[HSE06 with spin–orbit coupling] Cu2ZnSnS4 (space group I-4), holes: S (300 K, doping 1e+18 cm⁻³) = 575 μV K⁻¹, S (300 K, doping 1e+19 cm⁻³) = 380 μV K⁻¹, S (300 K, doping 1e+20 cm⁻³) = 202 μV K⁻¹, S (300 K, doping 1e+21 cm⁻³) = 65 μV K⁻¹
[r2SCAN with spin–orbit coupling] rhombohedral Ca1 Mg1 P2 Se6 (space group R3), conduction-band electrons: S (900 K, doping 1e+18 cm⁻³) = -695 μV K⁻¹, S (900 K, doping 1e+19 cm⁻³) = -496 μV K⁻¹, S (900 K, doping 1e+20 cm⁻³) = -298 μV K⁻¹, S (900 K, doping 1e+21 cm⁻³) = -104 μV K⁻¹